DFT results

Q: What does r2SCAN+SOC give for TaV₂ (P6₃/mmc, hexagonal)?
A: The electronic DOS in a window of about ±0.4 eV centered on the Fermi energy is 0.951 states/eV per atom.

Task: estimate the PET-OMat-S (machine-learned potential) result for CaFeNiAs₂ (I-4m2, tetragonal) (remark: not the ground state).
Answer: bulk modulus K 71 GPa